DFT results

## Nb2WReSe8 in Pmm2
DFT-PBEsol results
net magnetization: 0.00 μ_B/atom

## Fe₅Ga₂Si in I4/mmm, #139, +0.75% biaxial strain in the (001) plane
DFT (r2SCAN) results
net magnetization: 1.22 μ_B/atom